Computed values

- (001)-oriented CuCoTe4 surface (P21/c), 6.3 Å thick film: PBE calculated energy gap 0.0 eV
- β-Si3N4 (P63/m), (0001) surface, 4.4 Å film: PET-OMAD-S (machine-learned potential) surface energy σ 3.0 J m⁻² [observed: Si3N4 (phase not stated): mean surface energy 1.8 J/m² (clean powder)]
- Sn2PbBaF8, v(F)^{0} center (site 4 of 4) in a sheet, 24-atom supercell, referenced to the pure elements: MS2 (remark: doubtful: it includes the strain energy of another functional's geometry) E_f 4.8 eV
- CsSb2S4 (P-1), v(Sb)^{0} center (site 2 of 2), 28-atom supercell, referenced to the pure elements: vdW-DF-cx (remark: doubtful: it includes the strain energy of another functional's geometry) E_f 3.1 eV
- (110)-oriented Mo3W2Ta2 surface (C2/m), 4.4 Å thick film: r2SCAN surface energy σ 3.3 J m⁻²
- Ta4C3N (Fmm2): PET-MAD-S 1.6 (machine-learned potential) E_f -0.6 eV atom⁻¹
- (100)-oriented t-HfO2 surface, 8.9 Å thick film: PBE0@PBE electron affinity (EA) 1.0 eV [observed: HfO2 (phase not stated): electron affinity 2.5 eV]
- (001)-oriented rutile-type ZrO2 surface, 9.7 Å thick film: RPBE ionization energy 5.9 eV
- (001)-oriented TaGeSi surface (C2), 13.3 Å thick film: PBE density of states N(E) averaged over approximately EF ± 0.2 eV 0.534 states/eV per atom
- TiHf2Se6 (P-3m1), v(Se)^{0} center (site 2 of 3), 36-atom supercell, referenced to the pure elements: PBE+D3(BJ) E_f 2.7 eV
- (001)-oriented PdHfSi surface (Pnma), 3.8 Å thick film: r2SCAN work function Φ 3.6 eV
- (001)-oriented CrMoSi2 surface (P21), 9.4 Å thick film: RPBE (remark: doubtful) density of states N(E) averaged over approximately EF ± 0.2 eV 0.758 states/eV per atom
- Ta2W2S3TeSe4 (P3m1): MACE-MPA-0 (machine-learned potential) (remark: doubtful: it includes the strain energy of another functional's geometry) enthalpy of mixing ΔH_mix from the P3m1 end members W2Ta2S3Se5 and W2Ta2S3Te5 12.40 meV atom⁻¹
- Na5Cl3I2 (C2/m), (100) surface, 18.4 Å film: PW91 ionization energy 6.5 eV
- (100)-oriented Al6Co2RhRu3 surface (P2/m), 6.2 Å thick film: MACE-MPA-0 (machine-learned potential) surface energy σ 2.3 J m⁻²
- Bi3AsSe6 (Cm), 2D form, thickness of 2 layers: PBE+D3(BJ) (remark: doubtful) electron affinity (EA) 5.1 eV